Formula; Space group; System; Functional; Result
BaCd2Ge2; I4/mmm; -; r²SCAN; "theoretical density 6.71 g/cc; decomposition energy ΔEd (compound minus competing phases) -11 meV/atom; energy of cohesion 2.81 eV atom⁻¹; density of states at the Fermi level 0.17 per eV per atom"
As4S10 (arsenic(V) sulfide); I-43m; spin-paired calculation; r2SCAN+rVV10; "theoretical density 1.97 g/cc; energy of cohesion 2.90 eV atom⁻¹"
Hg3(BO3)2 (mercury(II) orthoborate); R-3c; -; r²SCAN; "theoretical density 7.77 g/cc; decomposition energy ΔEd (compound minus competing phases) -21 meV/atom; energy of cohesion 4.22 eV atom⁻¹"
K6CdO4; P63mc; -; r²SCAN; "theoretical density 3.18 g/cc; decomposition energy ΔEd (compound minus competing phases) -28 meV/atom; energy of cohesion 2.86 eV atom⁻¹"